First-principles data

Crystal; Space group; Case; Theory; Strain normal to the (0001) plane [%]
Sn4Ge7Si; P3m1; +0.8% biaxial strain in the (0001) plane; LDA; -0.341